{"compound": "adsorbate-free Cu(111)", "system": "C atom (bonded to 3 H and C; one of 4 alike) of intact adsorbed (di-sec-butylamino)silane, adsorption density 1.14 nm⁻²", "method": "PBEsol ΔSCF on r2SCAN+rVV10 geometries", "remark": "not checked against measurements; the hole is probably overscreened in this small cell", "core-level C 1s binding-energy shift (relative to C bonded to 3 H and C in gaseous SiH3(NsBu2), a mean over 4 such atoms, after adding the adsorbate-free surface's work function) [eV]": -0.38}
{"compound": "α-cristobalite SiO2(101) with 4.9 single silanols per nm²", "system": "etch step (*O)2(*S)SiF + HF(g) + NH3(g) → (*O)2SiF2 + *SH + NH3(g) (HF breaking the Si-S back bond, with NH3 as the proton's relay; S in place of one of the site's O neighbours), 1.63 nm² cell", "method": "HSE06-D3(BJ)//r2SCAN+rVV10", "remark": "not checked against measurements", "relative energy of the separated products (separated reactants = 0) [eV]": -0.01, "reaction energy ΔE at the most favourable site found (isolated reactants to isolated products) [eV]": -0.05, "final-state energy relative to the separated reactants (products still adsorbed) [eV]": -0.76, "desorption energy of the gas-phase product [eV]": 0.75}
{"compound": "an adlayer of NH3 on Rh(100)", "system": "1.16 nm² cell", "method": "harmonic free energies on r2SCAN+rVV10//rev-vdW-DF2", "remark": "rough, and ignores reactions", "equilibrium surface coverage at 200 °C under 10 Pa of NH₃ [per nm²]": 0.9, "equilibrium surface coverage at 300 °C under 10 Pa of NH₃ [per nm²]": 0.0, "equilibrium surface coverage at 400 °C under 10 Pa of NH₃ [per nm²]": 0.0}
{"compound": "rutile TiO2 with 2 Ga for Ti and 1 Mo for Ti in 16 formula units", "system": "lowest arrangement found, stress-free, space group Fmm2, the ideal rutile cell's axes a ≤ b", "method": "LDA", "remark": "not checked against measurements; functionals disagree on whether it's polar; undoped rutile TiO2 comes out much too soft; includes local shifts around the defects", "site-averaged Ti polar displacement δa [Å]": 0.000, "average polar shift of Ti in the b direction [Å]": 0.000, "average polar shift of Ti in the c direction [Å]": 0.010}
{"compound": "HfO₂(001) (monoclinic, hydroxylated, bridging OH at 7.6 nm⁻²)", "system": "Hf atom (in Cl2Hf; bonded to 2 Cl, and to 3 O of the surface) of the adsorbed product of the step O-H* + O-HfCl3* → (O)2HfCl2* + HCl (earlier: HfCl4 binds at O-H and loses Cl as HCl), adsorption density 0.95 nm⁻²", "method": "r2SCAN ΔSCF on r2SCAN+rVV10 geometries", "remark": "its lab check passed, but had no case like this; the product may have lower forms; less sure for a transition metal in a compound", "Hf 4f7/2 binding energy shift relative to the substrate peak [eV]": 0.24, "initial-state contribution to the substrate-referenced hafnium 4f7/2 binding-energy shift [eV]": -0.02, "final-state term of ΔEB(Hf 4f7/2) relative to the substrate peak [eV]": 0.26}
{"compound": "H-terminated Ge(111) (one H per surface Ge atom)", "system": "etch step (*Ge)Si(OH)3 + HF(g) → *GeH + SiF(OH)3(g) (HF breaking the last Si-Ge back bond), supercell cross-section 1.25 nm²", "method": "r2SCAN+rVV10", "remark": "not checked against measurements", "ΔE_ads prior to reaction (< 0 when bound) [eV]": -0.54, "relative energy of the separated products (separated reactants = 0) [eV]": -1.15, "final-state energy relative to the separated reactants (products still adsorbed) [eV]": -1.41, "desorption energy of the gas-phase product [eV]": 0.26}
{"compound": "wurtzite GaN", "space_group": "P63mc", "system": "Fe on Ga's site next to Sn on Ga's site, charge 0, spin 2, about Cs symmetry, nucleus: Ga with 4 N at 1.90 to 1.97 Å, 3.2 Å from the atom with the most spin, mean of 2 alike", "method": "PBEsol on HSE06 geometries", "⁶⁹Ga quadrupole coupling constant [MHz]": -10.8, "spin density integrated over the atom's Voronoi cell [electrons]": 0.011}
{"compound": "Co_Ni substitution at the Σ3 (111)[11̄0] STGB in CsCl-type NiAl", "system": "segregant areal density 3.52 nm^-2", "method": "LDA + Landauer transport", "remark": "the same calculation in r2SCAN missed its lab check on pure metals' clean boundaries; what a magnetic solute adds depends strongly on the functional; the functionals differ on the solute's moment; may not be converged; its magnetic state is unsure", "spin-resolved specific resistance (spin up) [fΩ m²]": 1.56, "specific resistance for spin-down electrons [fΩ m²]": 1.56}